Simulation summary

At the DFT-r2SCAN level, a Ga atom (bonded to 4 O at 1.83 to 1.88 Å) in amorphous In-Ga-Zn-O (In:Ga:Zn = 2:1:3) (undefected host, quenched structure no. 3) (remark: such values missed their lab check; a learned potential made the glass) shows a NQCC C_Q for Ga-71 of 12.6 MHz and an asymmetry parameter η of the electric field gradient tensor of 0.45.